At the r²SCAN ΔSCF on r²SCAN+rVV10 geometries level, a surface Zn atom (bonded to 4 O; 1.3 Å below the adsorbate-free surface's top heavy atom) beside the adsorbed product of the step OH* + HCOOH → O2CH* + H2O on hydroxylated wurtzite ZnO(0001), with 5.6 bridging OH per nm² (coverage 0.92 per nm²) (remark: the slab has an unscreened polarization field; the product may have lower forms) shows a final-state (screening) contribution to the Zn 2p3/2 binding energy shift from the substrate line of 0.21 eV.